First-principles data

- CsAcHgTe3 in Cmcm: r2SCAN+rVV10 cell volume per atom 40.8 Å³/atom
- GaCrO3 in R32: r2SCAN density 5.83 g/cm³, ΔE vs. competing phases 30 meV/atom, cohesive energy (E_coh) 5.20 eV per atom
- Er3NiSn2 in Pnma: r2SCAN+rVV10 (remark: 4f moments left out; the magnetic order is undecided) total magnetic moment per atom 0.09 Bohr magnetons per atom
- TaNbO5 in Pnma, Cu_i center: the study of a defect (r2SCAN, against HSE06's band edges) energy of formation of the defect with the Fermi energy at the gap centre, in the growth limit that favours it -0.69 eV, ΔEf of the interstitial (EF at mid-gap, μ of the pure element) -0.69 eV
- TmNi4Ge in Cmmm: r2SCAN cell volume per atom 13.4 Å³/atom
- Sb3Te2 in P-3m1: PBEsol cell volume per atom 30.9 Å³/atom
- perovskite BaHfS3: r2SCAN+rVV10 total magnetic moment per atom 0.00 Bohr magnetons per atom
- BaIrZn2 in Cmcm: r2SCAN shear modulus of elasticity 20 GPa, modulus of elasticity 54 GPa
- Zr5CuIn3 in P-62m, (20-21) surface: r2SCAN surface energy 1.71 J/m²
- MnCu3Si8P12 in P1: HSEsol density 3.25 g/cm³, ΔE vs. competing phases 38 meV/atom
- V4Mo2O13 in P1: r2SCAN+U calculated Eg^dir 0.43 eV, calculated band-gap energy (incl. SOC) 0.40 eV
- KGe3As3 in Pnma: r2SCAN+rVV10 calculated E_gap 0.85 eV
- HfTi3N2 in Amm2: r2SCAN E_f -1.41 eV per atom
- Sr3Al3Ge2SbO14 in P321: HSE06 with spin-orbit coupling where it matters, at 300 K n-type DOS effective mass md* at the HSE06 level 0.43 m0
- CaY5In3 in P63/mcm: r2SCAN density 5.34 g/cm³, ΔE vs. competing phases -1 meV/atom, cohesive energy (E_coh) 3.82 eV per atom, DOS at EF 0.39 per eV per atom
- MnGe2Te4 in R-3m: r2SCAN+rVV10 maximum on-site magnetic moment 3.91 μ_B, energy advantage of parallel spin alignment over the best alternative arrangement -11 meV per magnetic atom